1. ZrWN2 (11-20) surface in P-6m2, #187, 3.6 Å thick film: r2SCAN+rVV10 workfunction 3.02 eV
2. FeB-type hafnium monosilicide in Pnma, #62, neutral boron at an interstitial site, 32-atom host supercell: RPBE near-Fermi-level density of states (DOS, window half-width ≈ 0.4 eV) 0.322 states/eV per atom
3. PtSeTe in P3m1, #156, neutral platinum-on-tellurium antisite, 27-site supercell, all Δμ = 0 relative to the elemental phases: GGA-PBEsol (remark: doubtful: it includes the strain energy of another functional's geometry) defect formation energy 1.25 eV
4. lanthanum orthotantalate (LaTaO4) in P2/c, #13, (010) surface, 11.3 Å thick film: HSE06@PBE E_vac − E_VBM 7.89 eV
5. TaW6Mo in R-3m, #166, neutral molybdenum-on-tungsten antisite (next to 3 Mo, 1 Ta and 4 W), 32-site supercell, all Δμ = 0 relative to the elemental phases: r²SCAN defect formation energy -0.03 eV
6. GaAl4As3Sb2 in Cm, #8, tin atom occupying an aluminum lattice site (site 4 of 4), site fraction 1/12: GGA-PBEsol (remark: doubtful) net magnetic moment of the simulation cell (spin only) 0.000 μ_B, largest on-site spin moment 0.000 μ_B
7. InBP2 (11-20) surface in R3m, #160, 7.3 Å thick film: GGA-PBE electron affinity χ 4.32 eV
8. diantimony triselenide (Sb2Se3) in Pnma, #62, atomically thin sheet, 3-layer slab: PBE+D3 electron affinity χ 4.23 eV; vs experimental value: Sb2Se3 (Pnma): electron affinity 4.15 eV
9. Ta2NbSi6 in C222: SevenNet-0 (machine-learned potential) (remark: without LO-TO splitting) ω_max(Γ) 366 cm-1
10. Ga2Al2SiO8 in C2/m, #12: PBE+D3 ΔH_f -2.59 eV/atom
11. alpha-PbO2-type germanium(IV) oxide (100) surface, 6.6 Å thick film: revPBE calculated band gap 1.94 eV; vs experimental value: bulk GeO2 (rutile, P42/mnm): band gap 4.68 eV
12. Bi2Sb2Se3Te3 in Cm, #8, atomically thin sheet, 2-layer slab: HSE06@PBE calculated band gap 0.79 eV